Simulation summary

Task: estimate the PET-OMat-S (machine-learned potential) result for hcp Al (P63/mmc).
Answer: Voigt–Reuss–Hill shear modulus 13.66 GPa, Young's modulus E in the Hill approximation 38.67 GPa, c$_{11}$ 121.7 GPa, c$_{12}$ 69.34 GPa, c$_{13}$ 53.03 GPa and c$_{33}$ 97.93 GPa
When Al (A1 (fcc), Fm-3m) is measured, the shear modulus is 27.2 GPa (polycrystal). When Al (Fm-3m) is measured, the Young's modulus is 70 GPa (thin rod).

Q: What does DFT (PBE) give for HgZnS$_2$ (#156)?
A: The Voigt–Reuss–Hill shear modulus is 20.93 GPa, the Young's modulus E in the Hill approximation is 55.96 GPa, the c$_{11}$ is 80.99 GPa, the c$_{12}$ is 42.45 GPa, the c$_{13}$ is 39.55 GPa and the c$_{33}$ is 114.9 GPa.

Q: What does SevenNet-l3i5 (machine-learned potential) give for SnGeSeTe (P4mm)?
A: The Voigt–Reuss–Hill shear modulus is 8.68 GPa, the Young's modulus E in the Hill approximation is 23.53 GPa, the Poisson's ratio from the Hill-averaged bulk and shear moduli is 0.355, the isotropic aggregate V$_P$ is 2.606 km s⁻¹, the isotropic aggregate V$_S$ is 1.236 km s⁻¹ and the Debye temperature derived from elastic moduli is 134.6 K.

Q: What does MACE-MPA-0 (machine-learned potential) give for MnHgSSe (P3m1)?
A: The Voigt–Reuss–Hill shear modulus is 10.40 GPa, the Young's modulus E in the Hill approximation is 28.91 GPa, the c$_{11}$ is 55.88 GPa, the c$_{12}$ is 38.50 GPa, the c$_{13}$ is 32.47 GPa and the c$_{33}$ is 74.47 GPa.